* Al5NAs4 [#8], (010) surface plane, film thickness 5.8 Å: LDA (remark: doubtful: it includes the strain energy of another functional's geometry) surface energy 0.9 J/m2
* TaNbW6 [Imm2], (010) surface, 9.0 Å film: PBEsol surface energy 3.3 J/m2
* GeSiCSn [#25], (010) surface plane, film thickness 5.6 Å: HSE12s (remark: doubtful: it includes the strain energy of another functional's geometry) surface energy 1.3 J/m2
* La2Co2Ge2N [C2/m], (010) surface, 5.9 Å film: LDA (remark: doubtful: it includes the strain energy of another functional's geometry) surface energy 1.7 J/m2
* InNiO3 [R3c], (11-20) surface, 10.4 Å film: PBEsol+U (remark: doubtful: it includes the strain energy of another functional's geometry) surface energy 1.3 J/m2
* Ag2CuIn4 [#12], (100) surface plane, film thickness 11.9 Å: HSE06 (remark: doubtful: it includes the strain energy of another functional's geometry) surface energy 0.7 J/m2
* BaAg2Al [#194], (10-10) surface plane, film thickness 11.9 Å: HSE03+SOC (remark: doubtful: it includes the strain energy of another functional's geometry) surface energy 0.8 J/m2
* Ag2HgI4 [I-42m], (101) surface, 5.7 Å film: PET-MAD-S 1.6 (machine-learned potential) surface energy 0.1 J/m2